Computed values

PBE0-D3(BJ)/SMD//B3LYP-D4 gives the reaction in which HF cleaves the Mo–N bond of MoO2(OH)-NHMoO2OH, a model fragment of an oxidised molybdenum nitride surface, in an aqueous medium (3 additional explicit H₂O, etchant at 1 mol L⁻¹, path starting with binding of the new group at the metal center) (remark: this method missed its lab check; the metal has fewer neighbors than in many solids, so may react far more easily than its film; the metal may hold too few waters; ωB97M-V's barriers on metals are below measured ones; forms with a further bridge, which can be much lower, were left out) a free energy of activation ΔG_act (25 °C, max. rise from reactants or any prior minimum) of 14.9 kJ/mol and a log₁₀(k_TST/s⁻¹) per bond (25 °C, [etchant] = 1 M) of 10.2.